Crystal  Symmetry  System  Theory  Workfunction [eV]
ScNi2Al  Fm-3m  (110) surface, no spin  r²SCAN+rVV10  4.0
Fe₁₃Si₂  P-1  (101) face  DFT-r2SCAN  4.0
Fe₅Co₂  R-3m  (21-37) face  DFT-r2SCAN  4.2
La₂InTe  Cmcm  (111) face  r²SCAN+rVV10  3.2
La₃Bi₂Se  P-3m1  (10-12) face  DFT-r2SCAN  3.1
Sc₃Ni₂Si₃  Cmcm  (041) face, spin-unpolarized  DFT-r2SCAN  3.5
SrPd2As2  I4/mmm  (103) surface  DFT-PBEsol  3.8
Zr2Ta2C3  C2/m  (001) surface  DFT-r2SCAN  3.9